Calculated properties

[transition-state theory on HSE06-D3(BJ)//r2SCAN+rVV10] α-cristobalite SiO₂(101) at a hydroxyl coverage of 4.9 nm⁻² (one OH per silanol Si), reaction O-H* + Si(OMe)4 → O-Si(OMe)3* + MeOH (first ligand exchange), in-plane supercell area of 1.63 nm² (remark: r2SCAN+rVV10 missed its lab check on barriers; a higher saddle may lie on the way): log10 surface reaction rate constant (s⁻¹, from the adsorbed state, 100 °C) = -2.8, log10 surface reaction rate constant (s⁻¹, from the adsorbed state, 200 °C) = 0.2, log10 surface reaction rate constant (s⁻¹, from the adsorbed state, 300 °C) = 2.2, log10 surface reaction rate constant (s⁻¹, from the adsorbed state, 400 °C) = 3.6